Computed values

We ran HSE06 on a substitutional copper impurity at the titanium site (Cu_Ti) in rutile TiO₂ (charge 0, spin 3/2, about C1 symmetry, nucleus: Ti with 6 O at 1.88 to 2.10 Å, 3.49 Å from the atom with the most spin) (remark: hardly checked against measurements for such a metal; a lower, rearranged state exists) and found that its ⁴⁷Ti principal hyperfine coupling constant (smallest in magnitude) is -0.39 MHz, its ⁴⁷Ti principal hyperfine coupling constant (intermediate in magnitude) is -0.55 MHz, its principal titanium-47 hyperfine parameter of greatest magnitude is -0.93 MHz and its core-polarization contribution to the ⁴⁷Ti isotropic hyperfine coupling is -0.02 MHz.
We ran HSE06 on interstitial Ti in monoclinic HfO2 [P21/c] (charge +1, spin 1/2, about Ci symmetry, nucleus: Ti with 6 O at 2.02 to 2.52 Å and 2 Hf at 2.51 Å, part of the defect and with the most spin) (remark: transition-metal guests' couplings missed their lab check; much of the isotropic part may be the PAW potential's error; the orbital term is left out, and may be large) and found that its ⁴⁷Ti principal hyperfine coupling constant (smallest in magnitude) is 10.0 MHz, its ⁴⁷Ti principal hyperfine coupling constant (intermediate in magnitude) is -11.7 MHz, its principal titanium-47 hyperfine parameter of greatest magnitude is 16.8 MHz and its core-polarization contribution to the ⁴⁷Ti isotropic hyperfine coupling is 38.0 MHz.
We ran HSE06 on a strontium vacancy defect paired with hydrogen at an interstitial site (Vac_Sr–Hᵢ) in tetragonal TiSrO₃ [#140] (charge 0, spin 1/2, about C1 symmetry, nucleus: Ti with 6 O at 1.84 to 2.10 Å, 2.06 Å from the atom with the most spin) (remark: this charge is never the stable one; some of the distortion may be the host's own) and found that its ⁴⁷Ti principal hyperfine coupling constant (smallest in magnitude) is 3.09 MHz, its ⁴⁷Ti principal hyperfine coupling constant (intermediate in magnitude) is 3.64 MHz, its principal titanium-47 hyperfine parameter of greatest magnitude is 3.79 MHz and its core-polarization contribution to the ⁴⁷Ti isotropic hyperfine coupling is -1.39 MHz.
We ran HSE06 on a substitutional titanium impurity at the hafnium site (Ti_Hf) in ordered Hf₀.₅Zr₀.₅O₂ [#7] (polar orthorhombic phase, Hf and Zr in alternate (001) planes, charge +1, spin 1/2, about C1 symmetry, nucleus: Ti with 7 O at 1.89 to 2.30 Å, part of the defect, 2.14 Å from the atom with the most spin) (remark: transition-metal guests' couplings missed their lab check; a lower, rearranged state exists; much of the isotropic part may be the PAW potential's error; the orbital term is left out, and may be large) and found that its ⁴⁷Ti principal hyperfine coupling constant (smallest in magnitude) is 2.85 MHz, its ⁴⁷Ti principal hyperfine coupling constant (intermediate in magnitude) is 3.46 MHz, its principal titanium-47 hyperfine parameter of greatest magnitude is 3.89 MHz and its core-polarization contribution to the ⁴⁷Ti isotropic hyperfine coupling is -2.11 MHz.